Calculated properties

rev-vdW-DF2 gives the reaction TiCl4* + Si* → TiCl3* + SiCl* on Si-terminated C54-TiSi2(111) precovered with 8.8 Si per nm² (supercell area of 1.36 nm²) (remark: the barrier may be too low, as DFT didn't follow the whole path; DFT didn't follow the whole path) a transition-state Ti–Cl bond length for the bond being broken of 3.00 Å, a Cl-Si bond length in the transition state (forming bond) of 2.19 Å, a ν_imag of the transition state (magnitude, slab frozen) of 29 cm^-1, a net Bader charge of the adsorbate at the transition state of -0.20 e and a ZPE difference between transition state and initial state of 0.00 eV.
r2SCAN predicts that an O atom (bonded to 3 Ga and 1 Zn; to 2 Ga and 1 Zn without the defect; 2.80 Å from the defect) at interstitial H (charge -1; as a hydroxyl; nearest metals Ga at 2.4 Å, Ga at 2.7 Å, In at 2.7 Å, Ga at 2.8 Å and Ga at 3.1 Å) in amorphous oxide with a metal composition of In:Ga:Zn = 2:1:1 (remark: such values missed their lab check; a learned potential made the glass; the structure isn't a minimum in HSE06; it may ionize in a larger cell; metals trap two of the electrons, and in HSE06 such forms are almost never as stable as charge +1) has a ¹⁷O NMR quadrupolar coupling parameter C_Q of 4.02 MHz and a quadrupole asymmetry parameter η of 0.34.